1. soda niter (NaNO3), (0001) facet, top layer half a layer of Na, then NO3: r2SCAN energy of occupied surface states above the valence band maximum 0.17 eV, direction-averaged surface stress (tensile positive) 0.2 N/m
2. K2Fe(SO4)F3 (space group Pbcn), (100) surface, ending in K over F: r2SCAN+U energy of occupied surface states above the valence band maximum 0.11 eV, direction-averaged surface stress (tensile positive) 0.1 N/m